[r2SCAN] TbFeGe2 (P21/m): electron occupation of the 5d subshell per terbium atom = 2.2, DOS-weighted average of E − EF over occupied Tb 5d states = -2.68 eV, electron occupation of the 3d subshell per iron atom = 6.9, DOS-weighted average of E − EF over occupied Fe 3d states = -2.13 eV, electron occupation of the 4s subshell per germanium atom = 1.4, DOS-weighted average of E − EF over occupied Ge 4s states = -9.17 eV
[r2SCAN] Pd7InSb2As2 (I4/mmm): electron occupation of the 4p subshell per arsenic atom = 3.4, DOS-weighted average of E − EF over occupied As 4p states = -3.61 eV
[r2SCAN] Sc4SnSiN (Cmcm): electron occupation of the 3d subshell per scandium atom = 1.7, DOS-weighted average of E − EF over occupied Sc 3d states = -2.57 eV, electron occupation of the 5s subshell per tin atom = 1.4, DOS-weighted average of E − EF over occupied Sn 5s states = -8.01 eV, electron occupation of the 5p subshell per tin atom = 3.4, DOS-weighted average of E − EF over occupied Sn 5p states = -2.45 eV
[r2SCAN] Sc6BiP2Se3 (C2/m): electron occupation of the 3d subshell per scandium atom = 1.9, DOS-weighted average of E − EF over occupied Sc 3d states = -3.04 eV, electron occupation of the 6s subshell per bismuth atom = 1.6, DOS-weighted average of E − EF over occupied Bi 6s states = -11.54 eV, electron occupation of the 6p subshell per bismuth atom = 3.9, DOS-weighted average of E − EF over occupied Bi 6p states = -2.83 eV
[r2SCAN] Ag2Mg(SeO3)2 (C2/m): electron occupation of the 4d subshell per silver atom = 9.9, occupied Ag 4d band center relative to the valence band maximum = -1.98 eV, electron occupation of the 4p subshell per selenium atom = 2.2, occupied Se 4p band center relative to the valence band maximum = -5.41 eV, electron occupation of the 2p subshell per oxygen atom = 5.0, occupied O 2p band center relative to the valence band maximum = -3.23 eV
[r2SCAN] FeCo5Ga6 (Immm): electron occupation of the 4p subshell per gallium atom = 2.4, DOS-weighted average of E − EF over occupied Ga 4p states = -4.61 eV
[r2SCAN] Ta4SiC2As (P-6m2): electron occupation of the 4s subshell per arsenic atom = 1.5, DOS-weighted average of E − EF over occupied As 4s states = -12.44 eV, electron occupation of the 4p subshell per arsenic atom = 3.7, DOS-weighted average of E − EF over occupied As 4p states = -4.56 eV
[r2SCAN] K5Eu2Si4O13F (P21/m): electron occupation of the 3p subshell per silicon atom = 0.9, occupied Si 3p band center relative to the valence band maximum = -4.22 eV, electron occupation of the 2p subshell per oxygen atom = 5.1, occupied O 2p band center relative to the valence band maximum = -2.55 eV, electron occupation of the 2p subshell per fluorine atom = 5.7, occupied F 2p band center relative to the valence band maximum = -3.55 eV